orthorhombic ordered SrZr₀.₂₅Ti₀.₇₅O₃ [Pmmm, orthorhombic] (at 4 GPa) was studied in PET-MAD-S 1.6 (machine-learned potential), where its V/N equals 12 Å3/atom.

spinel MnRh₂O₄ (+6.75% shear strain between [001] and [110]) was studied in PBE0, where its calculated Eg (direct) equals 3.506 eV.